DFT results

Calculations on vanadium (V, which isn't a vacancy) on Si's site next to a vacancy of C in 4H-SiC (space group P63mc) (4H polytype, charge +1, spin 1, on the hexagonal site of C and the hexagonal site of Si, about C3v symmetry, nucleus: V with 3 C at 2.01 to 2.02 Å, part of the defect and with the most spin) with r2SCAN on HSE06 geometries (remark: transition-metal guests' couplings missed their lab check; the orbital term is left out, and may be large) yield an isotropic part of the ⁵¹V A tensor of 14.1 MHz and a ⁵¹V anisotropic hyperfine coupling constant b (A_∥ = A_iso + 2b) of 3.16 MHz.